r²SCAN+rVV10 gives a bilayer of GaSe-type GaInS2 (S-Ga-In-S from the bottom) on HfSe2 in AbC BaaB stacking (sites lettered from the bottom, anions in capitals, strained to a common lattice) (remark: not checked against measurements) an energy relative to AbC AccA stacking of 10.21 meV per unit cell, an interlayer spacing between the facing atomic planes of 3.195 Å, an electrostatic potential step (vacuum above minus below) of -424.0 mV, an interlayer shear mode of rigid layers of 12.1 cm-1, an interlayer breathing mode of rigid layers of 26.3 cm-1 and an electron transfer from the lower layer to the upper of 1.37 ×10¹² cm⁻².

HSE06-D3(BJ) on r²SCAN+rVV10 geometries predicts that a bilayer of GaSe-type GaInSe2 (Se-Ga-In-Se from the bottom) on SnSe2 in AbC BaaB stacking (stacking written from the bottom layer up, anion sites capitalized, lattice mismatch fully accommodated by strain) (remark: not checked against measurements; sensitive to the layer spacing, which this method didn't relax) has an energy relative to AbC AccA stacking of 3.38 meV per unit cell.